Computed values

[r2SCAN+rVV10] manganese(III) hydroxide (#143): density = 3.42 g/cm³, energy above competing phases = 28 meV/atom, cohesive energy = 4.15 eV/atom, states at Fermi level = 0.02 per eV per atom
[HSE] K₂AuAs (#63): calculated band gap = 1.53 eV
[GGA-PBEsol] potassium tetraiodopalladate (#123): volume = 40.8 Å³/atom
[r²SCAN] LiBaNbO4 (I-4): volume = 16.5 Å³/atom
[HSEsol] KAcSiS₄ (#11): calculated least direct gap = 3.71 eV, density = 3.79 g/cm³, energy above competing phases = -39 meV/atom
[r2SCAN+U] tetravanadium heptoxide (#14): density = 4.42 g/cm³, energy above competing phases = 91 meV/atom, states at Fermi level = 0.22 per eV per atom
[r2SCAN+rVV10] Rb₄Bi₅Se₁₀ (#2): calculated band gap = 0.00 eV
[r²SCAN] PTeO₃F₃ (#9): volume = 15.6 Å³/atom